[r²SCAN] RaBaCo2O6 (Pmc21, #26): volume = 16 Å³/atom